Computed values

formula; case; theory; remark; lattice parameter fixed to that of the isolated monolayer [angstrom]; interlayer binding energy per interface [meV/Å²]; change in electrostatic potential from the bottom vacuum to the top vacuum [mV]; P_2D (out of plane, positive upward) [pC/m]
vertical stack of 4 WS₂ monolayers in the order AbA/CaC/AcA/CbC; anion positions in capital letters, lowest atomic plane first; rev-vdW-DF2; not checked against measurements; 3.170; 22.61; 0.0; 0.000
a 5-layer stack of MoS2 in AbA CaC AbA BcB CbC stacking; sites lettered from the bottom, anions in capitals; optB86b-vdW; not checked against measurements; 3.161; 25.26; -59.6; -0.528
4-layer WSe₂ van der Waals homostructure in AbA-CaC-AcA-CaC registry; anion positions in capital letters, lowest atomic plane first; rev-vdW-DF2; not checked against measurements; 3.299; 22.86; 53.3; 0.472